Calculated properties

When CsK2I3 (space group P-3m1) is calculated with AM05, the volume is 50 Å³ per atom. We ran PET-MAD-S 1.6 (machine-learned potential) on cubic Ta3Hg (space group Pm-3n) (remark: without LO-TO splitting) and found that its highest zone-center phonon frequency is 216 cm⁻¹.